Simulation summary

r2SCAN+rVV10 gives a free-standing ZrO₂ slab (parent phase: monoclinic P21/c, orientation: (1̄11), cation layers: 6) (Zr-site Y doping in the second metal layer, 2 Y and 1 vacant O site per 44 Å² of film, uncapped) (remark: not checked against measurements; includes a move of the O vacancy to the surface) a distance from the O vacancy to the nearest Y atom of 4.58 Å and a bond-vector change averaged over bonds far from the dopants of 0.09 Å.